Simulation summary

gaseous SnCl3Br, name: bromotrichlorotin by ωB97X-D3(BJ) => ZPVE 0.127 eV, min. harmonic vib. freq. 86 1/cm, highest ν_harm 419 1/cm
gaseous MoOCl(OMe)⁻, doublet, anion of: chloro(methoxo)oxomolybdenum by ωB97X-D3(BJ) => ZPVE 1.218 eV, min. harmonic vib. freq. 36 1/cm, highest ν_harm 3027 1/cm